PBEsol gives Li2S6TaV in R3 a ΔH_f of -0.89 eV atom⁻¹. PBE predicts that HfNbGe4 in F222 (+3% biaxial strain in the (001) plane, other dimensions held) has an average nearest-neighbour interatomic distance of 2.720 angstrom, a shortest center-to-vertex distance in the Ge coordination polyhedron of 2.712 angstrom and a longest Ge–X distance (X = first-shell neighbor) of 3.480 angstrom.